Computed values

Cu2ZnSiSe4 (Pna21)
functional: HSE06
heat of formation: -0.56 eV atom⁻¹

Na3Ti6O14 (No. 6)
functional: r2SCAN
heat of formation: -2.95 eV atom⁻¹

GdCd7Zn8AsTe7Se8 (Cm)
functional: r²SCAN+rVV10
heat of formation: -0.68 eV atom⁻¹

VMo7PdAu3 (No. 12)
functional: r2SCAN
heat of formation: 0.03 eV atom⁻¹

Gd8Lu4Al17Si3O45N3 (No. 1)
functional: r2SCAN
heat of formation: -3.37 eV atom⁻¹

K2Ti5N7 (No. 166)
functional: r2SCAN
heat of formation: -1.48 eV atom⁻¹

Mo9Zn7Al20 (No. 12)
functional: OFR2
heat of formation: -0.29 eV atom⁻¹

Tl2Pb2Te3 (R-3m)
functional: r²SCAN+rVV10
heat of formation: -0.42 eV atom⁻¹